Relaxed structures from a DFT study of Ga on Si's site at the Frank partial of vacancy type in Si (Fd-3m)

They can include metastable forms and reference structures, such as a clean host or a free molecule. Learned potentials proposed many of the starting structures, and made any amorphous part.

The defect in the dipole's cell (GaSi615, charge -1), relaxed in r2SCAN:
616
Lattice="21.269 -20.057 -2.2998 19.0102 20.057 1.6686 0 0 15.3992" pbc="T T T"
Si 31.862 -7.049 -0.557
Si 34.039 -6.044 -0.588
Si 34.049 -3.648 -0.612
Si 29.59 -3.136 -0.611
Si 36.284 -2.786 -0.622
Si 22.999 -13.381 -0.362
Si 23.03 -11.029 -0.366
Si 29.717 -10.593 -0.447
Si 25.258 -10.155 -0.396
Si 25.291 -7.796 -0.395
Si 20.738 -7.293 -0.357
Si 27.483 -6.795 -0.438
Si 20.733 -4.986 -0.352
Si 27.513 -4.42 -0.423
Si 22.932 -4.208 -0.36
Si 18.597 -1.134 -0.364
Si 18.44 -17.276 -0.339
Si 20.714 -16.522 -0.347
Si 20.743 -14.171 -0.342
Si 16.184 -13.323 -0.303
Si 16.2 -10.96 -0.295
Si 18.482 -10.339 -0.33
Si 18.499 -8.02 -0.337
Si 14.019 -6.883 -0.294
Si 14.038 -4.549 -0.33
Si 16.343 -4.169 -0.344
Si 22.755 -1.928 -0.287
Si 11.76 -9.72 -0.196
Si 11.73 -7.331 -0.165
Si 24.863 -1.107 -0.207
Si 7.361 -6.057 -0.085
Si 24.821 1.162 -0.125
Si 7.395 -3.638 -0.044
Si 9.664 -2.889 -0.048
Si 2.823 -0.38 0.042
Si 7.315 0.439 0.129
Si 27.102 1.378 0.052
Si 9.55 -0.349 0.24
Si 30.731 0.361 1.084
Si 32.967 -0.422 1.192
Si 30.734 -3.883 1.321
Si 32.913 -2.861 1.308
Si 13.181 -1.369 1.277
Si 39.705 -0.377 1.303
Si 37.458 0.397 1.28
Si 30.721 -6.315 1.369
Si 15.459 -1.137 1.435
Si 30.614 2.906 1.373
Si 32.883 3.652 1.365
Si 32.92 6.072 1.407
Si 26.372 -13.252 1.536
Si 26.399 -10.875 1.524
Si 28.58 -9.875 1.484
Si 28.615 -7.485 1.478
Si 24.125 -7.131 1.537
Si 26.32 -3.856 1.522
Si 15.433 1.128 1.532
Si 28.551 7.347 1.485
Si 28.522 9.734 1.516
Si 21.864 -17.285 1.575
Si 24.122 -16.486 1.568
Si 17.319 -14.125 1.613
Si 24.144 -14.123 1.56
Si 19.596 -13.422 1.588
Si 19.624 -11.083 1.59
Si 21.878 -10.312 1.563
Si 15.111 -10.094 1.638
Si 21.899 -7.98 1.563
Si 15.11 -7.75 1.625
Si 17.399 -7.24 1.591
Si 17.423 -4.941 1.581
Si 24.128 -4.804 1.555
Si 19.64 -4.221 1.577
Si 12.969 -3.657 1.594
Si 19.618 -1.915 1.57
Si 21.76 -1.14 1.638
Si 17.542 1.949 1.609
Si 23.933 4.188 1.644
Si 26.264 6.889 1.615
Si 24.083 10.976 1.616
Si 24.097 13.338 1.624
Si 12.839 -10.647 1.711
Si 26.07 -1.578 1.721
Si 21.702 1.162 1.669
Si 17.361 4.228 1.679
Si 12.776 4.422 1.739
Si 26.242 4.553 1.655
Si 19.561 5.004 1.671
Si 19.549 7.311 1.676
Si 14.994 7.809 1.714
Si 21.788 8.038 1.657
Si 15.025 10.169 1.715
Si 21.801 10.356 1.65
Si 17.253 11.044 1.686
Si 17.282 13.397 1.682
Si 19.538 14.189 1.662
Si 19.567 16.539 1.668
Si 21.84 17.292 1.66
Si 8.416 -7.003 1.823
Si 10.659 -6.373 1.785
Si 10.665 -3.954 1.834
Si 23.835 1.927 1.77
Si 12.804 6.801 1.753
Si 10.567 10.603 1.767
Si 3.98 -3.553 1.91
Si 6.251 -2.804 1.899
Si 3.997 2.802 1.943
Si 10.695 3.146 1.932
Si 6.233 3.662 1.934
Si 6.243 6.057 1.909
Si 8.421 7.058 1.877
Si 6.198 -0.39 2.028
Si 27.686 0.13 2.036
Si 3.962 0.408 1.979
Si 10.568 0.679 2.222
Si 29.717 -0.677 2.946
Si 12.606 -0.12 3.144
Si 34.08 0.403 3.145
Si 34.048 -3.648 3.236
Si 29.592 -3.14 3.24
Si 36.283 -2.786 3.227
Si 36.318 -0.392 3.192
Si 31.861 -7.049 3.293
Si 34.039 -6.044 3.261
Si 34.028 2.818 3.273
Si 36.298 3.568 3.261
Si 29.612 3.981 3.332
Si 31.87 7.024 3.348
Si 29.716 -10.593 3.402
Si 27.481 -6.788 3.416
Si 27.508 -4.411 3.43
Si 16.459 -1.898 3.38
Si 29.628 6.397 3.384
Si 18.44 -17.276 3.51
Si 20.713 -16.522 3.503
Si 20.743 -14.171 3.508
Si 22.999 -13.38 3.488
Si 16.183 -13.324 3.546
Si 23.03 -11.028 3.484
Si 18.479 -10.342 3.52
Si 25.258 -10.154 3.455
Si 18.497 -8.025 3.513
Si 25.291 -7.794 3.455
Si 20.734 -7.299 3.492
Si 20.73 -4.994 3.497
Si 14.04 -4.549 3.52
Si 16.345 -4.168 3.505
Si 22.925 -4.213 3.488
Si 18.601 -1.133 3.485
Si 18.554 1.167 3.537
Si 14.222 1.583 3.451
Si 25.177 7.764 3.545
Si 25.174 10.109 3.532
Si 27.446 10.665 3.46
Si 16.199 -10.962 3.554
Si 14.02 -6.883 3.556
Si 22.777 -1.935 3.56
Si 24.875 -1.112 3.634
Si 20.7 1.932 3.599
Si 27.317 3.648 3.578
Si 13.976 3.869 3.639
Si 20.656 4.238 3.592
Si 16.165 4.82 3.614
Si 22.876 4.952 3.587
Si 16.161 7.148 3.631
Si 22.888 7.25 3.578
Si 18.388 7.996 3.606
Si 18.405 10.328 3.606
Si 13.884 10.889 3.645
Si 20.658 11.1 3.58
Si 13.91 13.266 3.634
Si 20.684 13.438 3.582
Si 16.137 14.139 3.61
Si 22.962 14.14 3.557
Si 16.158 16.503 3.603
Si 18.416 17.303 3.596
Si 11.76 -9.719 3.653
Si 11.731 -7.331 3.685
Ga 24.838 1.193 3.737
Si 11.668 7.496 3.69
Si 11.704 9.886 3.685
Si 7.361 -6.057 3.764
Si 7.395 -3.638 3.806
Si 9.664 -2.888 3.801
Si 9.55 3.893 3.85
Si 9.562 6.325 3.8
Si 2.822 -0.38 3.892
Si 0.575 0.395 3.868
Si 27.167 1.367 3.916
Si 7.368 2.876 3.862
Si 7.315 0.439 3.979
Si 9.55 -0.349 4.09
Si 30.725 0.355 4.932
Si 32.962 -0.426 5.044
Si 13.18 -1.369 5.126
Si 37.458 0.396 5.129
Si 30.722 -6.317 5.22
Si 30.736 -3.887 5.171
Si 32.914 -2.863 5.159
Si 39.705 -0.376 5.153
Si 30.609 2.899 5.211
Si 32.879 3.651 5.213
Si 28.58 -9.875 5.334
Si 28.615 -7.486 5.328
Si 15.458 -1.137 5.283
Si 32.919 6.071 5.255
Si 28.552 7.347 5.334
Si 21.864 -17.285 5.425
Si 24.122 -16.486 5.418
Si 24.144 -14.123 5.41
Si 19.596 -13.422 5.438
Si 26.372 -13.252 5.386
Si 19.624 -11.083 5.44
Si 26.399 -10.875 5.374
Si 21.878 -10.312 5.413
Si 21.899 -7.98 5.412
Si 17.398 -7.241 5.441
Si 24.125 -7.13 5.388
Si 17.423 -4.942 5.431
Si 24.127 -4.803 5.4
Si 19.64 -4.221 5.424
Si 26.318 -3.852 5.385
Si 12.968 -3.657 5.443
Si 19.619 -1.914 5.418
Si 15.431 1.129 5.38
Si 28.523 9.734 5.367
Si 17.319 -14.125 5.463
Si 15.108 -10.098 5.487
Si 15.109 -7.753 5.475
Si 21.761 -1.138 5.474
Si 21.71 1.164 5.544
Si 17.539 1.949 5.455
Si 17.36 4.228 5.529
Si 23.934 4.191 5.531
Si 26.242 4.556 5.494
Si 19.561 5.004 5.519
Si 26.265 6.891 5.463
Si 19.549 7.311 5.526
Si 21.788 8.039 5.505
Si 21.801 10.357 5.499
Si 17.253 11.044 5.535
Si 24.083 10.976 5.465
Si 24.097 13.338 5.474
Si 17.282 13.397 5.532
Si 19.538 14.189 5.511
Si 19.566 16.539 5.518
Si 21.84 17.292 5.51
Si 12.836 -10.652 5.56
Si 10.659 -6.373 5.635
Si 26.076 -1.571 5.557
Si 12.775 4.423 5.588
Si 12.803 6.801 5.603
Si 14.993 7.809 5.563
Si 15.025 10.169 5.564
Si 10.567 10.603 5.616
Si 8.416 -7.002 5.673
Si 10.665 -3.954 5.684
Si 6.25 -2.803 5.748
Si 23.842 1.932 5.67
Si 8.421 7.059 5.726
Si 3.98 -3.552 5.759
Si 3.961 0.409 5.828
Si 3.997 2.803 5.793
Si 10.694 3.146 5.781
Si 6.233 3.663 5.784
Si 6.243 6.058 5.758
Si 6.198 -0.389 5.878
Si 27.696 0.131 5.881
Si 10.567 0.679 6.071
Si 29.723 -0.677 6.812
Si 36.319 -0.392 7.042
Si 12.605 -0.121 6.992
Si 34.082 0.403 6.992
Si 31.862 -7.05 7.144
Si 34.039 -6.045 7.111
Si 34.049 -3.649 7.086
Si 29.596 -3.139 7.09
Si 36.284 -2.786 7.078
Si 34.027 2.818 7.12
Si 36.298 3.568 7.11
Si 16.455 -1.899 7.229
Si 29.616 3.964 7.181
Si 29.622 6.384 7.233
Si 31.865 7.016 7.197
Si 22.999 -13.38 7.338
Si 23.03 -11.028 7.333
Si 29.717 -10.594 7.252
Si 25.259 -10.154 7.305
Si 25.292 -7.795 7.304
Si 20.738 -7.293 7.341
Si 27.484 -6.793 7.269
Si 20.733 -4.986 7.346
Si 27.514 -4.417 7.281
Si 22.933 -4.207 7.336
Si 18.597 -1.134 7.332
Si 14.22 1.583 7.299
Si 27.447 10.666 7.309
Si 18.44 -17.276 7.36
Si 20.714 -16.522 7.352
Si 20.743 -14.171 7.358
Si 16.184 -13.324 7.396
Si 16.2 -10.961 7.404
Si 18.481 -10.34 7.37
Si 18.499 -8.021 7.362
Si 14.019 -6.884 7.405
Si 14.038 -4.55 7.37
Si 16.343 -4.169 7.355
Si 22.759 -1.927 7.406
Si 18.534 1.166 7.39
Si 20.674 1.935 7.447
Si 27.312 3.669 7.423
Si 20.651 4.243 7.444
Si 22.863 4.979 7.442
Si 22.882 7.272 7.436
Si 25.176 7.767 7.393
Si 25.174 10.112 7.382
Si 20.658 11.101 7.429
Si 20.684 13.439 7.431
Si 22.962 14.141 7.407
Si 18.416 17.303 7.445
Si 11.759 -9.721 7.503
Si 11.73 -7.332 7.535
Si 24.868 -1.105 7.478
Si 13.974 3.869 7.488
Si 16.163 4.821 7.463
Si 16.16 7.149 7.48
Si 11.668 7.496 7.54
Si 18.386 7.997 7.455
Si 11.704 9.886 7.535
Si 18.404 10.329 7.455
Si 13.883 10.889 7.494
Si 13.909 13.267 7.483
Si 16.137 14.14 7.459
Si 16.158 16.503 7.452
Si 7.361 -6.056 7.614
Si 24.827 1.161 7.596
Si 9.562 6.325 7.65
Si 7.395 -3.638 7.656
Si 9.664 -2.888 7.651
Si 2.822 -0.38 7.741
Si 0.575 0.395 7.717
Si 27.108 1.381 7.743
Si 7.368 2.876 7.712
Si 9.549 3.894 7.699
Si 7.314 0.439 7.828
Si 9.549 -0.349 7.939
Si 30.737 0.356 8.783
Si 32.971 -0.426 8.895
Si 30.736 -3.886 9.021
Si 32.916 -2.863 9.009
Si 13.177 -1.37 8.975
Si 39.706 -0.376 9.003
Si 37.459 0.397 8.979
Si 30.723 -6.317 9.071
Si 15.455 -1.137 9.133
Si 30.616 2.899 9.066
Si 32.885 3.65 9.064
Si 32.92 6.07 9.105
Si 26.373 -13.253 9.236
Si 26.4 -10.876 9.224
Si 28.581 -9.878 9.185
Si 28.618 -7.489 9.18
Si 24.126 -7.131 9.237
Si 26.316 -3.854 9.228
Si 15.422 1.128 9.233
Si 28.552 7.344 9.183
Si 28.522 9.733 9.216
Si 21.865 -17.285 9.275
Si 24.123 -16.486 9.268
Si 17.32 -14.124 9.313
Si 24.144 -14.123 9.26
Si 19.597 -13.421 9.288
Si 19.625 -11.081 9.289
Si 21.879 -10.311 9.263
Si 15.108 -10.098 9.337
Si 21.899 -7.978 9.262
Si 15.108 -7.753 9.324
Si 17.397 -7.241 9.29
Si 17.42 -4.943 9.28
Si 24.125 -4.803 9.252
Si 19.638 -4.223 9.274
Si 12.967 -3.658 9.293
Si 19.609 -1.917 9.267
Si 21.752 -1.145 9.328
Si 17.528 1.951 9.308
Si 26.246 4.563 9.347
Si 26.263 6.897 9.313
Si 24.083 10.978 9.315
Si 24.097 13.34 9.324
Si 12.835 -10.652 9.41
Si 26.067 -1.567 9.412
Si 21.693 1.156 9.38
Si 17.356 4.23 9.38
Si 23.94 4.187 9.361
Si 12.774 4.423 9.437
Si 19.556 5.008 9.369
Si 19.546 7.315 9.377
Si 14.993 7.81 9.413
Si 21.783 8.05 9.36
Si 15.024 10.17 9.414
Si 21.798 10.366 9.353
Si 17.252 11.046 9.385
Si 17.282 13.398 9.381
Si 19.537 14.191 9.36
Si 19.566 16.541 9.367
Si 21.84 17.293 9.359
Si 8.415 -7.003 9.522
Si 10.659 -6.374 9.485
Si 10.664 -3.954 9.534
Si 23.838 1.916 9.497
Si 12.803 6.801 9.452
Si 10.568 10.602 9.467
Si 3.98 -3.551 9.609
Si 6.251 -2.803 9.598
Si 3.998 2.803 9.643
Si 10.693 3.146 9.631
Si 6.233 3.662 9.634
Si 6.243 6.057 9.608
Si 8.422 7.058 9.576
Si 6.198 -0.389 9.728
Si 27.683 0.137 9.726
Si 3.962 0.409 9.678
Si 10.565 0.679 9.92
Si 29.717 -0.668 10.651
Si 12.6 -0.123 10.843
Si 34.087 0.403 10.844
Si 34.051 -3.649 10.937
Si 29.592 -3.135 10.939
Si 36.285 -2.786 10.928
Si 36.322 -0.392 10.893
Si 31.863 -7.05 10.994
Si 34.04 -6.044 10.961
Si 34.031 2.818 10.972
Si 36.301 3.569 10.961
Si 29.618 3.965 11.034
Si 31.865 7.015 11.047
Si 29.718 -10.597 11.102
Si 27.483 -6.79 11.115
Si 27.51 -4.411 11.129
Si 16.452 -1.899 11.079
Si 29.622 6.385 11.084
Si 18.441 -17.275 11.21
Si 20.715 -16.521 11.202
Si 20.744 -14.171 11.208
Si 23 -13.38 11.188
Si 16.184 -13.324 11.246
Si 23.03 -11.028 11.183
Si 18.481 -10.34 11.219
Si 25.259 -10.154 11.154
Si 18.499 -8.021 11.212
Si 25.292 -7.794 11.154
Si 20.738 -7.294 11.192
Si 20.731 -4.987 11.197
Si 14.037 -4.55 11.219
Si 16.342 -4.169 11.205
Si 22.932 -4.209 11.187
Si 18.594 -1.134 11.183
Si 18.538 1.166 11.234
Si 14.211 1.583 11.151
Si 25.176 7.768 11.244
Si 25.173 10.113 11.232
Si 27.446 10.665 11.159
Si 16.2 -10.961 11.254
Si 14.019 -6.884 11.255
Si 22.753 -1.93 11.259
Si 24.863 -1.113 11.335
Si 20.68 1.937 11.296
Si 27.314 3.67 11.275
Si 13.972 3.87 11.338
Si 20.649 4.243 11.291
Si 16.16 4.822 11.314
Si 22.867 4.963 11.286
Si 16.158 7.15 11.33
Si 22.885 7.262 11.277
Si 18.384 7.999 11.305
Si 18.403 10.332 11.305
Si 13.884 10.889 11.345
Si 20.655 11.108 11.28
Si 13.91 13.266 11.334
Si 20.682 13.445 11.282
Si 16.138 14.14 11.31
Si 22.961 14.142 11.257
Si 16.159 16.503 11.302
Si 18.417 17.303 11.295
Si 11.759 -9.721 11.353
Si 11.73 -7.332 11.384
Si 24.829 1.153 11.434
Si 11.668 7.495 11.39
Si 11.705 9.885 11.386
Si 7.361 -6.056 11.464
Si 7.395 -3.638 11.505
Si 9.664 -2.888 11.501
Si 9.55 3.893 11.55
Si 9.562 6.324 11.499
Si 2.823 -0.38 11.591
Si 0.576 0.395 11.567
Si 27.108 1.381 11.596
Si 7.368 2.876 11.562
Si 7.314 0.439 11.679
Si 9.55 -0.349 11.789
Si 30.732 0.359 12.633
Si 32.969 -0.424 12.743
Si 13.178 -1.37 12.826
Si 37.461 0.397 12.829
Si 30.722 -6.315 12.919
Si 30.735 -3.882 12.871
Si 32.915 -2.862 12.858
Si 39.708 -0.377 12.853
Si 30.617 2.901 12.919
Si 32.886 3.651 12.914
Si 28.581 -9.878 13.031
Si 28.618 -7.49 13.026
Si 15.456 -1.137 12.983
Si 32.92 6.071 12.956
Si 28.552 7.344 13.034
Si 21.865 -17.285 13.125
Si 24.123 -16.486 13.118
Si 24.144 -14.123 13.109
Si 19.597 -13.421 13.137
Si 26.372 -13.253 13.085
Si 19.625 -11.081 13.139
Si 26.4 -10.876 13.073
Si 21.879 -10.311 13.113
Si 21.899 -7.979 13.112
Si 17.397 -7.241 13.141
Si 24.126 -7.131 13.087
Si 17.42 -4.943 13.13
Si 24.124 -4.804 13.104
Si 19.638 -4.223 13.126
Si 26.314 -3.854 13.08
Si 12.967 -3.658 13.143
Si 19.608 -1.917 13.117
Si 15.423 1.128 13.078
Si 28.522 9.733 13.066
Si 17.32 -14.124 13.163
Si 15.109 -10.097 13.187
Si 15.108 -7.753 13.174
Si 21.75 -1.146 13.181
Si 21.692 1.155 13.23
Si 17.529 1.95 13.152
Si 17.356 4.23 13.228
Si 23.941 4.187 13.211
Si 26.247 4.562 13.2
Si 19.556 5.008 13.219
Si 26.263 6.897 13.164
Si 19.546 7.315 13.224
Si 21.783 8.049 13.201
Si 21.799 10.365 13.196
Si 17.252 11.046 13.236
Si 24.083 10.978 13.165
Si 24.096 13.34 13.173
Si 17.282 13.398 13.232
Si 19.537 14.191 13.212
Si 19.566 16.541 13.218
Si 21.84 17.293 13.21
Si 12.836 -10.652 13.26
Si 10.659 -6.374 13.335
Si 26.064 -1.569 13.27
Si 23.836 1.915 13.331
Si 12.774 4.423 13.289
Si 12.803 6.801 13.303
Si 14.993 7.81 13.264
Si 15.024 10.169 13.265
Si 10.568 10.602 13.317
Si 8.415 -7.003 13.372
Si 10.664 -3.954 13.384
Si 6.251 -2.804 13.448
Si 8.422 7.056 13.426
Si 3.98 -3.552 13.459
Si 3.962 0.408 13.529
Si 3.998 2.802 13.493
Si 10.694 3.146 13.482
Si 6.233 3.662 13.484
Si 6.243 6.057 13.458
Si 6.198 -0.39 13.578
Si 27.68 0.135 13.581
Si 10.568 0.679 13.772
Si 29.716 -0.669 14.502
Si 36.321 -0.392 14.741
Si 12.606 -0.121 14.694
Si 34.085 0.404 14.693
Si 34.03 2.819 14.823
Si 36.3 3.569 14.81
Si 16.455 -1.899 14.929
Si 29.616 3.966 14.886
Si 29.622 6.386 14.935
Si 31.865 7.016 14.897
Si 14.221 1.583 15.002
Si 27.446 10.666 15.009
Si 18.534 1.166 15.079
Si 20.673 1.936 15.144
Si 27.313 3.667 15.129
Si 20.651 4.243 15.138
Si 22.865 4.977 15.129
Si 22.883 7.27 15.119
Si 25.176 7.767 15.096
Si 25.174 10.111 15.081
Si 20.658 11.1 15.13
Si 20.684 13.439 15.132
Si 22.962 14.14 15.107
Si 18.417 17.303 15.146
Si 13.975 3.869 15.189
Si 16.164 4.821 15.165
Si 16.16 7.148 15.181
Si 11.668 7.495 15.241
Si 18.387 7.996 15.156
Si 11.705 9.885 15.236
Si 18.404 10.329 15.155
Si 13.884 10.889 15.195
Si 13.91 13.266 15.184
Si 16.138 14.139 15.16
Si 16.159 16.503 15.153
Si 0.576 0.395 15.418
Si 7.368 2.875 15.412
Si 9.55 3.893 15.4
Si 9.562 6.324 15.35
